Computed values

Crystal & System & Theory & Force pulling the In back (at 139.29 fs) [eV/Å] & Force pulling the In back (at 162.51 fs) [eV/Å] & Force pulling the In back (at 193.27 fs) [eV/Å] & Force pulling the In back (at 227.64 fs) [eV/Å] \\
\hline
bare InAs(110) slab & recoil ejection of In from the surface, 6.49 eV In recoil perpendicular to and away from the surface, site 0.72 Å below the outermost atom, 3 In–As surface bonds, cell area 1.57 nm², 0 K, one run & r²SCAN molecular dynamics & 0.91 & 0.84 & 0.73 & 0.34 \\